{"formula": "Mg3Au2Al5", "sg": "C2/m", "xc": "r²SCAN", "formation enthalpy [eV/atom]": -0.30}
{"formula": "VMoS4F", "sg": "P1", "xc": "r²SCAN+rVV10", "formation enthalpy [eV/atom]": -1.26}
{"formula": "α-gold monoselenide", "sg": "C2/m", "expt.": "AuSe (monoclinic, C2/m): formation enthalpy = -7.9 kJ/mol (298 K)", "xc": "optB86b-vdW", "formation enthalpy [eV/atom]": -0.05}
{"formula": "SrTeF6", "sg": "P-1", "xc": "r²SCAN", "formation enthalpy [eV/atom]": -3.00}
{"formula": "double perovskite Ba2MgMoO6", "xc": "r²SCAN", "formation enthalpy [eV/atom]": -2.90}
{"formula": "WP2Se7", "sg": "P1", "xc": "r²SCAN+rVV10", "formation enthalpy [eV/atom]": -0.18}
{"formula": "CoAlO3", "sg": "R32", "xc": "r²SCAN+U", "formation enthalpy [eV/atom]": -2.27}
{"formula": "Al2NbVTe6", "sg": "P-1", "xc": "r²SCAN+rVV10", "formation enthalpy [eV/atom]": -0.52}
{"formula": "Ga3Ge2", "sg": "C2", "xc": "r²SCAN", "formation enthalpy [eV/atom]": 0.06}
{"formula": "Cu4HfO4", "sg": "P2_1/c", "xc": "r²SCAN", "formation enthalpy [eV/atom]": -1.55}
{"formula": "LiAlMo4O8", "sg": "F-43m", "xc": "HSE", "formation enthalpy [eV/atom]": -2.00}
{"formula": "BaInAlSi", "sg": "Ibca", "xc": "r²SCAN", "formation enthalpy [eV/atom]": -0.39}
{"formula": "CaZn2CoTe4", "sg": "Pmn2_1", "xc": "r²SCAN", "formation enthalpy [eV/atom]": -0.74}
{"formula": "Cd2BeO3", "sg": "Pca21", "xc": "r²SCAN", "formation enthalpy [eV/atom]": -1.80}
{"formula": "SrWBS5", "sg": "Pc", "xc": "r²SCAN", "formation enthalpy [eV/atom]": -1.00}
{"formula": "Ge2O3(TeO3)", "sg": "Cm", "xc": "r²SCAN", "formation enthalpy [eV/atom]": -1.47}